Computed values

The recoil ejection of Br from the surface of reconstructed, initially unterminated m-HfO2(001) with 2 Br substituting for each O (0.9 per nm²) (one trajectory with 6.328 eV imparted along the outward normal to Br lying 0.69 Å below the uppermost atom and held to the surface by 3 Br-Hf bonds, 1.06 nm² surface cell at 0 K) was studied in r²SCAN molecular dynamics, where its gain in potential energy (at 14.59 fs) equals 0.58 eV, its gain in potential energy (at 27.07 fs) equals 1.49 eV, its gain in potential energy (at 43.81 fs) equals 2.60 eV, its gain in potential energy (at 61.81 fs) equals 3.51 eV, its gain in potential energy (at 82.81 fs) equals 4.25 eV and its gain in potential energy (at 106.81 fs) equals 4.77 eV.